Task: estimate the PBEsol result for tetragonal ZrTiPd in P4/nmm, no. 129.
Answer: lowest optical phonon at the zone centre (negative if imaginary) 87.58 cm⁻¹